First-principles data

Within r2SCAN+rVV10 with HSE06 band edges, Fm-3m TaC(100) on R-3m Ge4As2Te7(0001) (remark: this method failed a lab check: a barrier's change between two metals on one substrate) is found to have a hole barrier of 0.23 eV. Within r2SCAN with HSE06 band edges, MgRu on an a-Al₂O₃ substrate (remark: a learned potential made the glass; doubtful) is found to have a hole barrier of 4.964 eV. Within r2SCAN with HSE06 band edges, largely disordered Cd3Ti on amorphous HfSiO4 with 4.5 O/nm² between them (remark: a learned potential made the glass; doubtful) is found to have a hole barrier of 4.427 eV. Within r2SCAN with HSE06 band edges, crystalline Ru₃Mo on an a-Al₂O₃ substrate (remark: a learned potential made the glass; doubtful) is found to have a hole barrier of 3.977 eV. crystalline Pt₃Ti on an a-HfSiO₄ substrate, with 4.5 interfacial O atoms per nm² was studied in r2SCAN with HSE06 band edges (remark: a learned potential made the glass; doubtful), where its hole barrier equals 3.235 eV. Within r2SCAN with HSE06 band edges, BaSi₃ on an a-ZrO₂ substrate (remark: a learned potential made the glass; doubtful) is found to have a hole barrier of 4.341 eV. Within r2SCAN with HSE06 band edges, NbY on an a-SiO₂ substrate (remark: a learned potential made the glass; doubtful) is found to have a hole barrier of 6.111 eV. Cd₃Zr on an a-HfO₂ substrate was studied in r2SCAN with HSE06 band edges (remark: a learned potential made the glass; doubtful), where its hole barrier equals 4.176 eV. crystalline IrNi on an a-Al₂O₃ substrate, with 2 interfacial O atoms per nm² was studied in r2SCAN with HSE06 band edges (remark: a learned potential made the glass; doubtful), where its hole barrier equals 3.087 eV. Within r2SCAN with HSE06 band edges, platinum on an a-HfO₂ substrate (remark: a learned potential made the glass; doubtful) is found to have a hole barrier of 2.774 eV. Measurements on Pt on HfO2 find a Schottky barrier for holes of 2.8 eV (film, 298 K, insulator valence band top to Pt Fermi level, XPS valence band spectra).